Calculated properties

Ce2MnN3 (cerium manganese nitride) [#71]
functional: r²SCAN
ħω_p: 0.94 eV
√⟨v_F²⟩: 0.76 ×10⁵ m/s
bulk resistivity × electron mean free path: 51.1 ×10⁻¹⁶ Ω m²
minimum plasma frequency: 0.53 eV
ωp,max: 1.43 eV
product of resistivity and electron mean free path along the most favourable axis: 24.0 ×10⁻¹⁶ Ω m²

SrVSi2O7 [Cmcm]
functional: r2SCAN+U
bulk elastic modulus: 102 GPa